1. tialite (aluminium titanate): PBEsol+DMFT largest persistent d-electron local moment in the paramagnet 0.000 μ_B, largest instantaneous d-electron local moment 1.172 μ_B
2. CNb2Sb (R-3m, rhombohedral): PBEsol+DMFT largest persistent d-electron local moment in the paramagnet 0.107 μ_B, largest instantaneous d-electron local moment 1.701 μ_B, ratio of the quasiparticle effective mass to the band mass 1.078
3. InVO4 (Cmcm): PBEsol+DMFT largest persistent d-electron local moment in the paramagnet 0.000 μ_B, largest instantaneous d-electron local moment 1.478 μ_B
4. marcasite-type iron diselenide (Pnnm, orthorhombic): PBEsol+DMFT largest persistent d-electron local moment in the paramagnet 0.083 μ_B, largest instantaneous d-electron local moment 1.504 μ_B
5. Ni3Sb (P63/mmc, hexagonal): PBEsol+DMFT largest persistent d-electron local moment in the paramagnet 0.085 μ_B, largest instantaneous d-electron local moment 0.975 μ_B, ratio of the quasiparticle effective mass to the band mass 1.506
6. Co6Ge2Si (P-62m, hexagonal): PBEsol+DMFT largest persistent d-electron local moment in the paramagnet 0.440 μ_B, largest instantaneous d-electron local moment 1.456 μ_B, ratio of the quasiparticle effective mass to the band mass 1.753
7. Ti4As4Te3Se (C2): PBEsol+DMFT largest persistent d-electron local moment in the paramagnet 0.016 μ_B, largest instantaneous d-electron local moment 1.602 μ_B, ratio of the quasiparticle effective mass to the band mass 1.090
8. ordered Fe3Sn0.5Ge0.5 (P4/mmm, tetragonal), on the lattice of Fe6GaGe: PBEsol+DMFT largest persistent d-electron local moment in the paramagnet 1.711 μ_B, largest instantaneous d-electron local moment 2.271 μ_B
9. NbS3V2 (R32, rhombohedral): PBEsol+DMFT largest persistent d-electron local moment in the paramagnet 0.472 μ_B, largest instantaneous d-electron local moment 1.961 μ_B, ratio of the quasiparticle effective mass to the band mass 1.403
10. VAu (P4/nmm), on the lattice of TiAu: PBEsol+DMFT largest persistent d-electron local moment in the paramagnet 1.136 μ_B, largest instantaneous d-electron local moment 2.264 μ_B, ratio of the quasiparticle effective mass to the band mass 2.261
11. HfSe4V2 (Imma, orthorhombic): PBEsol+DMFT largest persistent d-electron local moment in the paramagnet 2.950 μ_B, largest instantaneous d-electron local moment 3.108 μ_B
12. O6SiTi2 (C2, monoclinic): PBEsol+DMFT largest persistent d-electron local moment in the paramagnet 0.000 μ_B, largest instantaneous d-electron local moment 1.194 μ_B